Calculated properties

Calculations on the reaction O-[C3H9Si]* + ZrCp(NMe2)3 → O-Zr(C5H5)(NMe2)2* + [C3H9Si]NMe2 (ZrCp(NMe2)3 = (cyclopentadienyl)tris(dimethylamido)zirconium) at a full inhibitor layer of (dimethylamino)trimethylsilane (bound by SiMe3(NMe2) + H* → SiC3H9* + C2H7N; 2.5 per nm²), less one molecule per cell, on amorphous HfO2 with 6.7 OH/nm² (in-plane cell area 1.19 nm², pressure of the gas 10 Pa) with transition-state theory on rev-vdW-DF2//r2SCAN+rVV10 (remark: not checked against measurements; from a constrained structure, not a true saddle; one patch of a glass that a learned potential made; with estimated vibrations) yield a log10 of the net rate per site in s⁻¹, ignoring competing reactions (150 °C) of -17.3, a log10 of the net rate per site in s⁻¹, ignoring competing reactions (250 °C) of -15.1 and a log10 of the net rate per site in s⁻¹, ignoring competing reactions (350 °C) of -13.7.